Simulation summary

| Formula | Space group | Case | Functional | Remark | Result |
|---|---|---|---|---|---|
| hydroxylated α-cristobalite SiO2(101) (single silanols, 4.9 OH/nm²) | - | band of the bend of OH bonded to Ta (one mode per cell) at the reacting site after the step Ta-O-H* + HfCl4 → Ta-O-HfCl3* + HCl (earlier: TaCl5 binds at O-H and loses Cl as HCl, then H2O replaces the grafted group's Cl with OH, releasing HCl (four times)), A_cell = 1.6 nm² | PBEsol | not checked against measurements; the product may have lower forms; rough, from few k-points | absolute IR intensity A per cell (E ∥ surface, both directions summed) 120 km/mol |
| interstitial hydrogen in amorphous indium silicon zinc oxide (In:Si:Zn = 3:1:2) | - | model 2 (145 atoms/cell), Fermi level at EC, reservoir ½H2 | DD-PBE0 | a learned potential made the glass; not checked against measurements; includes a lasting rearrangement of the glass | formation energy at the energetically preferred site for a hydroxyl beside a pair of trapped electrons, net charge -1 -0.38 eV |
| Si2Cl6 adsorption on fluorinated bixbyite In2O3(111), bridging F coverage 3.4 nm⁻² | - | not dissociated, surface concentration 0.56E14 cm-2 | HSE06-D3//r2SCAN+rVV10 | not checked against measurements; at best metastable, as a reacted form is lower in r2SCAN+rVV10; a bond of the surface opens | energy of adsorption, negative when adsorption is favorable -1.61 eV |
| cubic Ir | Fm-3m | (111) cleavage with Ag replacing Ir atoms at the fracture plane, Ag at the cleaved surface after relaxation, Ag areal density 3.91 nm⁻², i.e. 1 per 4 in-plane primitive cells, uncharged cell, interlayer spacing 2.22 Å at the cut | r2SCAN | - | net Bader charge of silver 0.21 e; nearest Ag–Ir separation 2.768 Å; signed perpendicular distance Δz of Ag above the outermost atom of the host 0.52 Å |
| monoclinic HfO2 | P21/c | Zr–O complex (Zr_Hf–O_i), charge +1, spin 1/2, about C1 symmetry, nucleus: Hf with 8 O at 2.06 to 2.58 Å, 2.58 Å from the atom with the most spin | HSE06 | this charge is never the stable one; the isotropic part lacks core polarization | ¹⁷⁷Hf principal hyperfine coupling constant (smallest in magnitude) -4.47 MHz; ¹⁷⁷Hf principal hyperfine coupling constant (middle by magnitude) -4.68 MHz; ¹⁷⁷Hf A-tensor eigenvalue of largest magnitude -5.14 MHz |
| amorphous In-Ga-Zn oxide (In:Ga:Zn = 5:1:6) | - | In atom (with a share of the trapped electrons; neighbours O at 2.17, 2.17, 2.18 and 2.48 Å; nearest metal Zn at 2.59 Å; 2.36 Å from the defect) at an O vacancy holding one H (charge -1; as H on metal; the missing O was bonded to 2 In and 2 Zn; nearest metals Zn at 2.0 Å, In at 2.0 Å, Zn at 2.2 Å, In at 2.4 Å and Zn at 3.1 Å) | LAK on r2SCAN geometries | such values missed their lab check, which had only other elements; a learned potential made the glass; it may ionize in a larger cell; metals trap two of the electrons, and in HSE06 such forms are almost never as stable as charge +1 | ¹¹⁵In C_Q -288 MHz; quadrupole asymmetry parameter η 0.29 |
| near-interfacial In DB backed by one O and two As in the Al2O3/InAs(001) heterostructure (In-terminated substrate) | - | 0.7 Å into the InAs from interface 2, the lower cation-terminated (001) face of InAs against Al2O3, total charge +1, reaction: In-H + H in a bond of the channel → bare In + H2 | HISS + transition-state theory with a kT/h prefactor | one path at one site in one model; not checked against measurements | log10(kf/s⁻¹) with zero-point energy correction at 125 °C 3.1; log10(kf/s⁻¹) with zero-point energy correction at 400 °C 7.4; log10(k_rev/s⁻¹) with zero-point energy correction at 125 °C -5.8; log10(k_rev/s⁻¹) with zero-point energy correction at 400 °C 2.1 |
| aqueous reaction H5FO9Si6 (SMILES F[Si]12O[SiH]3O[SiH]4O[SiH](O3)O[SiH](O[SiH](O4)O1)O2) + H2O → H7FO10Si6 (SMILES O[SiH]1O[SiH]2O[SiH](O1)O[SiH]1O[SiH](O2)O[Si](O)(F)O1) | - | undissociated solutes at 1 mol L⁻¹ in pure water, no explicit solvent molecules | LC-ωPBE-D3(BJ)/SMD//B3LYP-D4 | checked against only a few measurements | ΔG of reaction (25 °C) 12.7 kJ/mol |
| an SnS-type monolayer of SnSiSe2 (Si and Se above, Sn and Se below) | - | in a form that is relaxed from a start with the two planes slid opposite ways, and the metals close together between the chalcogens, on the polar form's lattice | r2SCAN | not checked against measurements; the gap closes away from the polar form, so it's sensitive to the k-mesh | ΔE vs. the polar structure -289.01 meV per 4-atom cell |
| layer of atomically adsorbed O on θ-CuAl2(101) terminated by both Al and Cu | - | lateral cell area: 1.41 nm² | r2SCAN+rVV10//rev-vdW-DF2 | not checked against measurements | E_f per adsorbate at 0.7 nm⁻² (average, referenced to O2(g)) -4.21 eV |
| pristine ruthenium (0001) surface | - | one impact of a neutral 5 eV Cl atom, incidence: normal, aim offset: 0.1 Å from the highest Ru, impact parameters: 0.10 Å (Ru, top) and 1.48 Å (Ru, 2.0 Å below top), slab: 0 K, depth origin: highest host atom (negative = above) | r2SCAN molecular dynamics | one trajectory, not a mean | depth of the projectile at t = 1.3 fs -3.42 Å; depth of the projectile at t = 11.4 fs -2.79 Å; depth of the projectile at t = 20.8 fs -2.16 Å; depth of the projectile at t = 32.2 fs -1.62 Å; depth of the projectile at t = 38.4 fs -1.70 Å; depth of the projectile at t = 55.9 fs -2.33 Å |
| alpha-Al2O3 | R-3c | Ge on Al's site next to Y on Al's site, charge 0, spin 1/2, about C3 symmetry, nucleus: O with 4 Al at 1.86 to 2.00 Å, 4.73 Å from the atom with the most spin, mean of 3 alike | HSE06 | this charge is never the stable one | Fermi contact hyperfine coupling a_iso of ¹⁷O -4.07 MHz; anisotropic ¹⁷O hyperfine coupling constant b (A∥ = a + 2b) -0.59 MHz; nuclear quadrupole coupling constant of ¹⁷O 2.53 MHz; η 0.39; spin density integrated over the atom's Voronoi cell 0.004 electrons; p-projected spin magnetization within the atom's PAW sphere 0.002 electrons |
| amorphous phase of In-Ga-Zn-O with 3:2:1 cation stoichiometry | - | Zn atom (bonded to 4 O; 2.94 Å from the defect) at an O vacancy (charge +2; the missing O was bonded to 2 In, 1 Ga and 1 Zn; nearest metals In at 2.4 Å, In at 2.5 Å, Ga at 2.6 Å, Zn at 2.9 Å and Zn at 3.0 Å) | LAK on r2SCAN geometries | such values missed their lab check; a learned potential made the glass | electric quadrupole interaction constant C_Q(⁶⁷Zn) 28.0 MHz |
| Ta | Im-3m | free-standing 1.54 nm diameter [110] nanowire, 48 atoms per repeat | PBEsol on rescaled r2SCAN geometries | functionals differ widely on its moments | N(EF) 1.42 states/(eV atom) |
| 3C-GaP | - | interstitial Ga, total magnetic moment 0 μB for q = +3 and 1 μB for q = +2 | HISS | this method missed its lab check | (+3/+2) level relative to the valence band maximum 0.46 eV; (+3/+2) level's depth below the conduction band minimum 2.08 eV |
| the reaction Rh(EtCp)(chd)* → Rh(cyclo[C(CHCH3)CHCHCHCH])(chd)* + H* on Rh(111) precovered with 5.7 NH per nm² | - | 1.57 nm² cell, chd: 1,3-cyclohexadiene | harmonic transition-state theory on rev-vdW-DF2 | this method missed its lab check on clean surfaces' barriers; the barrier may be too high, as the path starts above the reactants' lowest state; any barrier to entering the layer is left out; may be too fast, as any rise to the separated fragments isn't counted | log10 of the unblocked reaction probability per gas-surface encounter at 300 °C (no blocking by the layer) -5.9 |
| amorphous In-Zn oxide (In:Zn = 5:1) | - | O atom (bonded to 3 In; 3.38 Å from the defect) at an O vacancy (charge +2; the missing O was bonded to 2 In and 2 Zn; nearest metals Zn at 2.3 Å, In at 2.4 Å, In at 2.4 Å, Zn at 2.7 Å and In at 3.8 Å) | LAK on r2SCAN geometries | such values missed their lab check; a learned potential made the glass | NQCC C_Q for ¹⁷O 4.92 MHz |
| O vacancy with added N near the amorphous La2O3/amorphous SiO2 interface | - | 0.5 Å deep in a-La2O3, measured from interface 1 | HISS | one site in one model; the same calculation in HSE06 missed its lab check | (+1/-1) charge transition level above the VBM of amorphous La2O3 2.48 eV |
| bare (110)-oriented RuAl surface | - | ordered monolayer of the carboxylic acid C5H10O2 (R-COOH → RCOO* + ½ H2, R = butyl), 3.99 molecules/nm², 1 per cell | optB88-vdW on rev-vdW-DF2 geometries | this kind of calculation missed its lab check; r2SCAN+rVV10's magnetism here may be an artefact; such changes were mostly too negative; noisy by about 0.05 eV | work function shift ΔΦ on coating -1.06 eV |
| isolated Ir adatom on Au(111) | - | - | RPBE | the same calculation in r2SCAN+rVV10 missed its lab check on metal adatoms; functionals disagree on its spin | adsorption energy referenced to the isolated gas-phase atom (negative if bound) -3.070 eV |
| a free-standing (101) film of 6 cation layers cut from rutile (P42/mnm) GeO2 | - | 2×1 cell, with 1 × (3 O replaced by 2 N) on each face per 46 Å² cell | r2SCAN+rVV10 | not checked against measurements | mean cation Bader charge QB in cation layer 1 from the surface, averaged over the upper and lower faces 2.39 e; mean cation Bader charge QB in cation layer 2 from the surface, averaged over the upper and lower faces 2.50 e; mean cation Bader charge QB in cation layer 3 from the surface, averaged over the upper and lower faces 2.59 e |
| binding of the H3SiO4⁻ anion to [Ge(H2O)4]²⁺ yielding [Ge(H3SiO4)(H2O)3]⁺ + H2O in water | - | ligand, in any protonation state: silicate | PBE0-D3(BJ)/SMD//B3LYP-D4 with no outer waters | the same calculation in ωB97M-V/SMD missed its lab check; the method's mean absolute error on like measurements is 10.0 log units | log10 K_assoc at T = 25 °C 24.3 |
| gaseous SiMe3Cl | - | name: chlorotrimethylsilane | G0W0@ωB97X-D3(BJ)//ωB97X-D3(BJ) | - | vertical ionization energy from occupied level 7 (counted from the HOMO, degenerate levels as one) 16.3 eV |
| cubic MgO (magnesium oxide) | Fm-3m | recoil event initiated on the oxygen sublattice, single 42.8 eV recoil event, 6 Mg nearest neighbours, 184-atom supercell at 0 K, initial velocity ~3° from [211] and 33° from the vector to one of those neighbours, aimed to miss the Mg atom 1.8 Å ahead by 1.1 Å | r2SCAN molecular dynamics | - | number of surviving Mg vacancies 0.00; number of surviving O vacancies 1; residual misplaced atom count (interstitial, shifted or anti-site) 2; number of atoms relocated to another lattice site of their own species 0.00; final PKA displacement 3.1 Å |
| ordered Hf0.5Zr0.5O2 | Pc | La substituting for Hf, polar orthorhombic phase, Hf and Zr in alternate (001) planes, charge +2, spin 3/2, about C1 symmetry, nucleus: Zr with 7 O at 2.03 to 2.28 Å, 8.26 Å from the atom with the most spin | DD-PBE0 on HSE06 geometries | a lower, rearranged state exists; the defect's images may have set the spin's place; the isotropic part is numerically unsure by about 3 MHz; the isotropic part lacks core polarization | ⁹¹Zr Fermi contact term A_iso -4.69 MHz |
| Si(110) with a monolayer of H (one on each outermost Si atom) | - | etch step (*Si)(*SiH)2SiCl + HF(g) → (*Si)(*SiH)SiClF + *SiH2 (HF breaking the Si-Si chain bond), 1.25 nm² slab model | HSE06-D3(BJ)//r2SCAN+rVV10 | not checked against measurements | ΔE_ads prior to reaction (< 0 when bound) -0.21 eV; energy of reaction (infinitely separated reactants to product) 0.35 eV |
| 4H-SiC | - | Ta substituting for Si, 4H polytype, charge 0, spin 1/2, on the quasi-cubic site of Si, about C1 symmetry, nucleus: Si with 4 C at 1.85 to 1.89 Å, 3.18 Å from the atom with the most spin, mean of 2 alike | r2SCAN on HSE06 geometries | not fully relaxed; the isotropic part lacks core polarization | ²⁹Si a_iso -31.9 MHz; ²⁹Si anisotropic hyperfine parameter b (with A∥ = a + 2b) -1.58 MHz |
| amorphous Si2N2O with 1.7 NH2, 3.4 OH and 3.4 NH per nm² | - | etch step (*O)SiF3 + HCl(g) → *OH + SiClF3(g) (HCl breaking the last Si-O back bond; once the site has reacted with 2 HF; the site also has a dative bond to *NH2), at the Si that starts bonded to F at 1.64, F at 1.64, F at 1.67, N at 1.75 and O at 1.77 Å, whose 1.77 Å bond breaks, 1.18 nm² cell | RPBE//r2SCAN+rVV10 | not checked against measurements; includes a rearrangement after desorption; its edge-sharing tetrahedra may be unusually reactive; one patch of a glass that a learned potential made; one site of one small amorphous model; the by-product is still bonded; the reference surface relaxed to a lower form; the surface is metastable, as it has a lower form | desorption energy of the gas-phase product -1.38 eV |
| β-Ga2O3 | C2/m | Ca–vacancy complex (Ca_Ga–V_O), charge +3, spin 1, on the Ga site with 4 O at a mean 1.84 Å and the O site with 3 Ga at a mean 1.91 Å, about C1 symmetry, nucleus: Ga with 6 O at 1.92 to 2.07 Å, 2.07 Å from the atom with the most spin, mean of 2 alike | HSE06 | - | spin density integrated over the atom's Voronoi cell -0.006 electrons; s contribution to the site's PAW-sphere spin magnetisation -0.003 electrons; p-projected spin magnetization within the atom's PAW sphere -0.005 electrons |
| InGaZnO4 in the amorphous phase | - | Zn atom (with a share of the trapped electrons; neighbours O at 2.01, 2.09, 2.30 and 2.31 Å; nearest metal Ga at 2.40 Å; 1.72 Å from the defect) at an O vacancy holding one H (charge -1; as H on metal; the missing O was bonded to 1 In, 1 Ga and 1 Zn; nearest metals Ga at 1.7 Å, Zn at 1.7 Å, In at 2.4 Å, Ga at 2.6 Å and In at 2.9 Å) | HSE06 on r2SCAN geometries | such values missed their lab check; a learned potential made the glass; it may ionize in a larger cell; metals trap two of the electrons, and in HSE06 such forms are almost never as stable as charge +1 | electric quadrupole interaction constant C_Q(⁶⁷Zn) 17.7 MHz; quadrupole asymmetry parameter η 0.44 |
| monoclinic P21/c phase of ZrO2 with 6.25% of its cations replaced by Al, one adjacent cation plane after another along the c axis of the polar phase, and 1.56% of its O atoms removed for charge neutrality | - | Zr30Al2O63 supercell, zero stress | r2SCAN+rVV10 | - | mean static dielectric constant at fixed strain 19.4; smallest eigenvalue of the static εr tensor at zero strain change 16.5; median principal value of the static relative permittivity tensor, constant strain 19.9; maximum principal static dielectric constant, strain-clamped 21.8 |
| amorphous In-Zn oxide (In:Zn = 2:1) | - | H atom (neighbours In at 2.01 Å (which has 3 O), In at 2.04 Å (5 O); nearest O at 2.52 and 2.62 Å) at an O vacancy holding one H (charge -1; as H on metal; the missing O was bonded to 4 In; nearest metals In at 1.7 Å, In at 2.4 Å, In at 2.5 Å, In at 2.5 Å and Zn at 2.8 Å) | r2SCAN | such values missed their lab check, which had only other elements; a learned potential made the glass; it may ionize in a larger cell; metals trap two of the electrons, and in HSE06 such forms are almost never as stable as charge +1; includes a lasting rearrangement of the glass | ²H QCC (C_Q) 0.032 MHz; quadrupole asymmetry parameter η 0.29 |